Computed values

Within r2SCAN meta-GGA, NbMnAuSnSi (space group Cm) (remark: the magnetic order is undecided) is found to have a net magnetic moment of 0.83 μB per atom.